Simulation summary

HSE06 with r2SCAN's spin-orbit shift gives a bilayer with ZrSe3 on top of In2Se3-tet a calculated lower sheet's gap of 1.50 eV and a calculated upper sheet's gap of 1.22 eV.
r2SCAN+rVV10 predicts that I41/amd Sn(100) on Pnma PdSi(101), fit 4 has a work of separation of 1.54 J/m², a shortest distance across of 2.73 Å and a contact potential of -0.777 eV.